Computed values

Within HSE06 (partly with r2SCAN force constants) + T-matrix and Boltzmann transport, Sn on C's site in 4H-SiC (P63mc) (4H polytype, hexagonal (h) C site, charge +1, 1 unpaired electron, no free-carrier scattering, 1e20 defects/cm³, averaged over directions) (remark: the same calculation in r2SCAN missed its lab check on dopants that give free carriers; leaves out scattering by the defect's spin or reorientation; rough, as its electronic state depends on the k-points) is found to have a lattice thermal conductivity at 300 K (with only the defect's mass change) of 164 W/(m K).